B1 MgO, complex of substitutional N on the O site and substitutional Ga on the Mg site, energetically preferred configuration in each charge state by r2SCAN (remark: the pair may not be bound; not checked against measurements) -> relaxation volume (charge +2, Fermi level at the valence band top) 5.2 Å³, relaxation volume (charge +2, Fermi level at the conduction band bottom) 24.8 Å³
amorphous In-Ga-Zn-O (In:Ga:Zn = 2:3:1), O atom (bonded to 1 In and 2 Ga; 3.05 Å from the defect) at an O vacancy (charge 0; the missing O was bonded to 1 In and 2 Ga; nearest metals Ga at 1.6 Å, Ga at 1.6 Å, In at 2.3 Å, Ga at 3.5 Å and Ga at 3.8 Å) by r2SCAN (remark: such values missed their lab check; a learned potential made the glass) -> quadrupole coupling C_Q of ¹⁷O 5.81 MHz, field-gradient asymmetry η 0.47
wurtzite AlN in P63mc, O on N's site next to Ti on Al's site, charge 0, spin 1, about Cs symmetry, nucleus: Al with 3 N at 1.85 to 1.88 Å and 1 O at 1.86 Å, 3.18 Å from the atom with the most spin, mean of 2 alike by HSE06 (remark: the isotropic part lacks core polarization) -> principal ²⁷Al hyperfine value (smallest in size) 2.20 MHz, principal ²⁷Al hyperfine value (middle in size) 2.61 MHz, principal ²⁷Al hyperfine value (largest in size) 3.80 MHz
interstitial N atom beneath the Al3Ta(110) surface with Al termination, 1.4 N/nm², most stable site at a depth of 2.15–5 Å by RPBE on rescaled rev-vdW-DF2 geometries (remark: the same calculation in rev-vdW-DF2 missed its lab check on pure metals) -> absorption energy (N taken from gaseous NH3 minus 3/2 H2, negative if exothermic) 1.72 eV, energy relative to N on the surface 1.36 eV